DFT results

r²SCAN+rVV10 run on amorphous HfO2 with 6.7 OH/nm², (cyclopentadienyl)tris(dimethylamido)hafnium adsorbed on a full inhibitor layer of benzotriazole (bound by benzotriazole + OH* → C6H4N3* + H2O; 4.2 per nm²), less one molecule per cell,, 1.19 nm² surface unit cell (remark: one patch of a glass that a learned potential made) finished: d(H_mol···C_inh), shortest = 2.58 Å, z-position of the precursor Hf relative to the top heavy atom of the undisturbed layer = 0.7 Å, net Bader charge on the adsorbed molecule = -0.01 e
transition-state theory on r²SCAN+rVV10 run on TiN(111), with a full layer of O in the places of the next N, and H on one O in three, carrying the product of Ru(chd)(CO)3 → Ru(chd)(CO)2* + CO, reaction Ru(chd)(CO)2* + H2 → RuH(chd)(CO)2* + H* (with that H on an atom that held the fragment), 0.93 nm² slab cell, gas phase at 10 Pa (remark: not checked against measurements; other bonds change too; the product can fall back, so it assumes a further step that takes 1 s; with estimated vibrations) finished: common logarithm of the net per-site reaction rate in s⁻¹ at 150 °C, competition from other reactions ignored = -16.1, common logarithm of the net per-site reaction rate in s⁻¹ at 250 °C, competition from other reactions ignored = -15.1, common logarithm of the net per-site reaction rate in s⁻¹ at 350 °C, competition from other reactions ignored = -14.4, common logarithm of the net per-site reaction rate in s⁻¹ at 450 °C, competition from other reactions ignored = -13.9